| formula | case | method | remark | log10 of the reactive sticking coefficient at 300 °C, neglecting site blocking by the layer |
|---|---|---|---|---|
| reaction Ru(PhEt)(chd)* → Ru(cyclo[C(CHCH3)CHCHCHCHCH])(chd)* + H* on Ru(0001) precovered with 10.1 H per nm² | 1.59 nm² cell, PhEt: ethylbenzene, chd: 1,3-cyclohexadiene | harmonic transition-state theory on RPBE//rev-vdW-DF2 | the search may have missed a lower arrangement of the layer; any barrier to entering the layer is left out; may be too fast, as any rise to the separated fragments isn't counted | -15.4 |
| Si2H6* → 2 SiH3* on Br-precovered Mo(110) (3.6 Br/nm²) | slab area 1.12 × 10⁻¹⁴ cm² per cell | harmonic transition-state theory on optB88-vdW//rev-vdW-DF2 | the same calculation in rev-vdW-DF2 missed its lab check on clean surfaces' barriers; only an estimate, as no saddle converged; further bonds break past the saddle | 0.0 |
| reaction Rh(acac)(cod)* → Rh(cyclo[CH2CH2CHCHCH2CHCHCH])(acac)* + H* on Rh(111) precovered with 1.3 acac per nm² | 1.57 nm² cell, acac: acetylacetonate, cod: 1,5-cyclooctadiene | harmonic transition-state theory on RPBE//rev-vdW-DF2 | any barrier to entering the layer is left out; may be too fast, as any rise to the separated fragments isn't counted | -29.1 |